DFT results

Q: What does ωB97M-V/SMD//B3LYP-D4 with 12 explicit outer waters give for the water-solvated [Si(C<sub>6</sub>H<sub>5</sub>O<sub>3</sub>)(OH)<sub>3</sub>] complex (tetrahedral, singlet, ligand bound by 1 phenolic O; ligand, in any protonation state: maltolate)?
A: The summed IAO partial charge of the outer waters is 0.04 e.

Q: What does ωB97M-V/SMD//B3LYP-D4 with 12 explicit outer waters give for the water-solvated [Ge(H<sub>2</sub>PO<sub>4</sub>)(OH)<sub>3</sub>(H<sub>2</sub>O)] complex (trigonal bipyramidal, singlet, ligand bound by 1 phosphoryl O, protonated at phosphoryl O ×2; ligand, in any protonation state: phosphate)?
A: The summed IAO partial charge of the outer waters is 0.38 e.

Task: estimate the ωB97M-V/SMD//B3LYP-D4 with 12 explicit outer waters result for aqueous [Fe(C2H8NO)2(OH)2(H2O)2]³⁺ (octahedral, sextet, ligand bound by 2 alcohol OH, protonated at amine N ×2 and coordinated alcohol O ×2; ligand, in any protonation state: ethanolamine).
Answer: summed IAO partial charge of the outer waters 0.54 e

Q: What does ωB97M-V/SMD//B3LYP-D4 with 12 explicit outer waters give for [Si(C<sub>2</sub>H<sub>2</sub>O<sub>3</sub>)(OH)<sub>3</sub>]− in water (trigonal bipyramidal, singlet, ligand bound by 1 alcohol O and 1 carboxyl O; ligand, in any protonation state: glycolate)?
A: The summed IAO partial charge of the outer waters is -0.19 e.

Q: What does ωB97M-V/SMD//B3LYP-D4 with 12 explicit outer waters give for aqueous [Pd(C2H3O2)(H2O)3]⁺ (square planar, singlet, ligand bound by 1 carboxyl O; ligand, in any protonation state: acetate)?
A: The summed IAO partial charge of the outer waters is 0.37 e.

Task: estimate the ωB97M-V/SMD//B3LYP-D4 with 12 explicit outer waters result for the water-solvated [TiOCl<sub>2</sub>(H<sub>2</sub>O)<sub>3</sub>] complex (octahedral, singlet).
Answer: summed IAO partial charge of the outer waters 0.23 e

Q: What does ωB97M-V/SMD//B3LYP-D4 with 12 explicit outer waters give for [Si(C<sub>6</sub>H<sub>5</sub>O<sub>7</sub>)(OH)<sub>3</sub>]²⁻ in aqueous solution (trigonal bipyramidal, singlet, ligand bound by 1 alcohol O and 1 carboxyl O, protonated at carboxyl O; ligand, in any protonation state: citrate)?
A: The summed IAO partial charge of the outer waters is -0.38 e.

Q: What does ωB97M-V/SMD//B3LYP-D4 with 12 explicit outer waters give for the water-solvated [Ti(C<sub>5</sub>H<sub>7</sub>O<sub>2</sub>)(OH)<sub>3</sub>(H<sub>2</sub>O)] complex (octahedral, singlet, ligand bound by 2 carbonyl O; ligand, in any protonation state: acetylacetonate)?
A: The summed IAO partial charge of the outer waters is 0.03 e.